monoclinic (P21/c) ZrO2 with Ba on 3.12% of the cation sites and Nb on 6.25% of the cation sites, stress-free, one quasi-random Zr29Nb2BaO64 cell
functional: r2SCAN+rVV10
mean Born effective charge of Nb: 6.28 e
mean Born effective charge of Zr: 5.34 e
mean Born effective charge of Ba: 2.88 e
mean Born effective charge of O: -2.66 e

polar orthorhombic Hf0.5Zr0.5O2 (space group Pca2_1) with 12.5% of the cations replaced by Nb and 6.25% of the anions replaced by N, stress-free, one quasi-random Hf14Zr14Nb4O60N4 cell
functional: r2SCAN+rVV10
mean Born effective charge of Nb: 6.09 e
mean Born effective charge of Hf: 5.29 e
mean Born effective charge of Zr: 5.42 e
mean Born effective charge of O: -2.69 e
mean Born effective charge of N: -3.23 e

P21/c HfO2 with 3.12% of the cations replaced by Ba and 6.25% by Nb, stress-free, one quasi-random Hf29Nb2BaO64 cell
functional: r2SCAN+rVV10
mean Born effective charge of Nb: 6.14 e
mean Born effective charge of Hf: 5.18 e
mean Born effective charge of Ba: 2.88 e
mean Born effective charge of O: -2.58 e

polar orthorhombic (Pca21) Hf0.5Zr0.5O2 with Nb on 12.5% of the cation sites and compensating vacancies on 3.12% of the cation sites, stress-free, one quasi-random Zr14Hf13Nb4O64 cell
functional: r2SCAN+rVV10
mean Born effective charge of Nb: 6.13 e
mean Born effective charge of Hf: 5.31 e
mean Born effective charge of Zr: 5.35 e
mean Born effective charge of O: -2.63 e

monoclinic (P21/c) ZrO2 with Nb on 3.12% of cation sites and N on 1.56% of anion sites, stress-free, one quasi-random Zr31NbO63N cell
functional: r2SCAN+rVV10
mean Born effective charge of Nb: 6.01 e
mean Born effective charge of Zr: 5.32 e
mean Born effective charge of O: -2.66 e
mean Born effective charge of N: -3.23 e

tetragonal (P42/nmc) HfO2 with Nb on 6.25% of the cation sites and N on 3.12% of the anion sites, stress-free, one quasi-random Hf30Nb2O62N2 cell
functional: r2SCAN+rVV10
remark: the cell is held, and may deform if free
mean Born effective charge of Nb: 5.72 e
mean Born effective charge of Hf: 5.30 e
mean Born effective charge of O: -2.65 e
mean Born effective charge of N: -3.06 e